DFT results

single N adsorbate per surface cell on the Si-terminated (111) surface of fluorite NiSi2, (Ni) subsurface layer 0.78 Å below the top layer as cut, in-plane cell area 151 Å² | PBEsol + Boltzmann transport (remark: the same calculation in r2SCAN missed its lab check on pure metals) | degree of diffuse electron scattering, 1 - p (0 when purely specular) 0.550 | Δρ·d per surface, thick-film limit 15.57 μΩ cm nm | σ_diff per defect 7.8 Å² | added resistivity × thickness versus the clean surface, scaled to one defect per nm² 2.22 μΩ cm nm
clean W(110) surface, reaction Hf(NMe2)4 → C8H23HfN4* + H* (by C-H scission; Hf(NMe2)4 = tetrakis(dimethylamido)hafnium) at a full inhibitor layer of bis(dimethylamino)dimethylsilane (bound by SiMe2(NMe2)2 → SiC4H12N* + C2H6N*; 1.3 per nm²), supercell area of 1.48 nm² | r2SCAN+rVV10 (remark: an unconfirmed saddle; the inhibitors move aside, over an unknown barrier) | dTS(C–H), reacting atoms 1.58 Å | dTS(H–W), reacting atoms 1.87 Å | dTS(C–W), reacting atoms 2.39 Å